Calculated properties

formula	space group	system	functional	remark	result
HfOs	Pm-3m	r2SCAN structure	PBEsol + Boltzmann transport with a constant mean free path	the same calculation in r2SCAN missed its lab check	295 K Hall concentration (unsigned, from the mean Hall coefficient) 1.37 ×10²² cm⁻³; Hall mobility per nanometre of carrier mean free path (T = 295 K) 1.94 cm² V⁻¹ s⁻¹
6.25 cat.% Ce-doped tetragonal HfO2 (P42/nmc), dopants filling adjacent cation planes in turn normal to the polar-phase c axis	-	relaxed lattice, Hf30Ce2O64 simulation cell	r²SCAN+rVV10	not checked against measurements	average high-frequency dielectric constant ε∞ 4.92